Calculated properties

Sm2MnSbO7 (Imma) by PBE+U → a 7.235 Å, cell length b 7.562 Å, c lattice constant 10.50 Å